Computed values

orthorhombic lanthanum gallate (space group Pnma, #62) | optB86b-vdW | isotropic shear modulus 80.7 GPa | aggregate Young's modulus 208 GPa | Poisson's ratio (polycrystalline average) 0.288 | elastic modulus C11 251 GPa | elastic modulus C12 103 GPa | elastic modulus C13 104 GPa